Simulation summary

When a Mo dopant on an Al site (Mo_Al) in tetragonal InAlP2 [P-4m2] is calculated with HSE06, the nearest-neighbour Mo–P distance, charge state +1 is 2.38 angstrom, the Mo off-site displacement, q = +1 is 0.01 angstrom, the nearest-neighbour Mo–P distance, charge state 0 is 2.38 angstrom, the Mo off-site displacement, q = 0 is 0.00 angstrom, the nearest-neighbour Mo–P distance, charge state -1 is 2.36 angstrom and the Mo off-site displacement, q = -1 is 0.01 angstrom.